Cr2CoRbO8 [P-1]; r2SCAN+U shifted to the HSE06 gap; direct optical absorption onset E_onset at 1 μm⁻¹ 3.23 eV; calculated E_onset − Eg 0.19 eV; direct optical absorption onset E_onset at 10 μm⁻¹ 3.52 eV; direct optical absorption coefficient α at λ = 589 nm 0.00 per μm; maximum theoretical PV efficiency for a 0.5-micrometer-thick absorber (direct absorption only) 2.3 %